Computed values

Calculations on the band of the antisymmetric Si-O stretch of OH bonded to Si (mixed with the bend of OH bonded to Si; one mode per cell) at the reacting site before the step O-H* + HfCl4 → O-HfCl3* + HCl on a-SiO2 with 4.1 surface OH sites per nm² (1.5 nm² per periodic cell) with PBEsol (remark: not checked against measurements; one small patch, and a learned potential made the glass; rough, from few k-points) yield an infrared band strength per cell, summed over the two in-plane axes of 22 km/mol.